| compound | symmetry | system | method | remark | surface energy per unit area [J/m^2] |
|---|---|---|---|---|---|
| YScSb2 | Pmmn | (001) surface, 8.4 Å film | DFT-HSE06 | doubtful: it includes the strain energy of another functional's geometry | 1.07 |